r2SCAN+D4 predicts that LiTeOF5 [C2/m] has a volume of 12 Å³/atom. r²SCAN gives the hafnium niobium beryllium boride HfNbBe2B2 [P63/mmc] a magnetic moment per atom of 0.0 μB/atom. r²SCAN predicts that the lithium vanadium beryllium hydride Li2VBeH6 [P-1] has a magnetic moment per atom of 0.0 μB/atom. r²SCAN predicts that the gadolinium rhodium boride GdRh4B [P6/mmm] has a largest atom-resolved magnetic moment of 7.07 μ_B and an unsigned degree of spin polarisation at EF of 4 %. In experiments on Fe2O3 (hematite, R-3c), the density is 5.2 g/cm³ (298 K). r2SCAN+U predicts that the iron oxide Fe2O3 [Cm] has a theoretical density of 4.78 g/cm^3 and an E_hull (compound itself excluded from the hull) of 73 meV per atom. HSE predicts that LiLaS2 [Cmmm] has a computed smallest valence-to-conduction band separation at the same k-point of 1.78 eV and a theoretical density of 3.65 g/cm^3. r²SCAN predicts that ThIn [P-62m] has a magnetic moment per atom of 0.0 μB/atom. In experiments on YAgTe2 (P-421m), the density is 6.45 g/cm³ (tetragonal, AgGdTe2 type, X-ray). r2SCAN+rVV10 predicts that the yttrium silver telluride YAgTe2 [P-421m] has a theoretical density of 6.40 g/cm^3, an E_hull (compound itself excluded from the hull) of 2 meV per atom and an atomization energy per atom of 4.21 eV/atom. r2SCAN+rVV10 predicts that Ti5K2O8N2 [C2/m] has a bulk modulus B0 of 113 GPa. HSE predicts that the cesium rubidium copper oxide CsRb2CuO2 [I4/mmm] has an enthalpy of formation of -1.0 eV/atom. r2SCAN+U+rVV10 predicts that the niobium vanadium bromide NbVBr6 [C2] has an enthalpy of formation of -1.1 eV/atom. r2SCAN+U predicts that Co2O5P [C2/c] has a computed E_gap of 1.3 eV. r²SCAN gives the lanthanum rhodium silicide LaRhSi [P4/nmm] a theoretical density of 6.77 g/cm^3, an E_hull (compound itself excluded from the hull) of 51 meV per atom, an atomization energy per atom of 5.68 eV/atom and a density of states at the Fermi level of 0.16 per eV per atom. r²SCAN gives the lanthanum ruthenium germanide LaRu3Ge2 [P6/mmm] a volume of 18 Å³/atom. Experiment gives TlYSe2 (monoclinic) a density of 6.34 g/cm³ (X-ray). DFT-LDA gives the thallium yttrium selenide TlYSe2 [P63/mmc] a theoretical density of 6.90 g/cm^3. r2SCAN+rVV10 predicts that CaAl2Si2-type Cd2BaAs2 [P-3m1] has a magnetic moment per atom of 0.0 μB/atom.